Calculated properties

When a barium-on-silicon substitution in 4H-SiC (4H polytype, quasicubic silicon site, -2 charge state, defect density 1 × 10²⁰ cm⁻³, without phonon-electron scattering, orientational average) is calculated with r²SCAN + T-matrix and Boltzmann transport (remark: this method missed its lab check on dopants that give free carriers; the defect's scattering is probably a little low), the relative decrease in lattice thermal conductivity κL at 300 K is 71 % and the additional thermal resistivity at 300 K is 5.7 m K/kW.
When the copper interstitial in diamond (C) (defect charge +1, concentration 1e20 cm⁻³, carrier-phonon scattering not included) is calculated with PBEsol (partly with r²SCAN force constants) + T-matrix and Boltzmann transport (remark: the same calculation in r2SCAN missed its lab check on dopants that give free carriers; may not be converged in the phonon mesh; from a small supercell, whose images affect the defect strongly; rough, as a distortion around the defect is nearly unstable), the relative decrease in lattice thermal conductivity κL at 300 K is 88 % and the additional thermal resistivity at 300 K is 3.1 m K/kW.
When an indium-on-aluminum substitution in wurtzite AlN [P63mc] (charge state 0, defect concentration 1×10²⁰ cm⁻³, orientational average) is calculated with PBEsol (partly with r²SCAN force constants) + T-matrix and Boltzmann transport (remark: the same calculation in r2SCAN missed its lab check), the relative decrease in lattice thermal conductivity κL at 300 K is 59 % and the additional thermal resistivity at 300 K is 4.6 m K/kW.